First-principles data

* SiO2 (amorphous, dried, strained and exposed Si, free OH: 1.4/nm²), C atom (in C9H24N3Zr; bonded to 2 H, N and C; C-N 1.45 Å, C-C 1.53 Å; one of 2 alike) of reacted Zr(NEtMe)4 (split into C9H24N3Zr (on O and Si) and C3H8N (on Si)), 0.69 nm⁻² coverage: r2SCAN on r2SCAN+rVV10 geometries (remark: one small patch, and a learned potential made the glass; the surface is metastable, as it has a lower form; other products may be lower) C Bader charge (ground state) 0.41 e, Bader charge of C with the core hole (hole charge included) -0.74 e, extra electrons in the adsorbate's Bader volumes with the core hole relative to the ground state (overestimate of charge transfer) 0.14, peak-to-peak variation of the initial-state carbon 1s shift among like atoms 0.07 eV
* bare Ru(0001), C atom (in CH3; bonded to 3 H, and to 3 Ru of the surface) of reacted HfCp2Me2 (split into C11H13Hf (on Ru) and CH3 (on Ru)), coverage 0.99 per nm²: r2SCAN on r2SCAN+rVV10 geometries (remark: other products may be lower) C Bader charge (ground state) -0.46 e, Bader charge of C with the core hole (hole charge included) -1.20 e, extra electrons in the adsorbate's Bader volumes with the core hole relative to the ground state (overestimate of charge transfer) 0.75